r²SCAN run on Ba2CN2BrI in P1 finished: hole effective mass (harmonic mean over directions) = 1.689 mₑ
vdW-DF-cx run on rhombohedral PbBi2S4 in R-3m, no. 166 finished: conduction-band effective mass = 0.22 mₑ